At the rMS-RPBEl level, La3GaAl4O12 [Cm, no. 8] (remark: doubtful: it includes the strain energy of another functional's geometry) shows an energy of mixing from LaAlO3 and GaAlO3 in the P21/m structure of 35.92 meV/atom.

According to DFT-PBEsol, LaGaAl2O6 [P-1, no. 2] (remark: doubtful: the cell and its end members may not have kept one structure) has an energy of mixing from LaAlO3 and GaAlO3 in the P21/m structure of 13.95 meV/atom.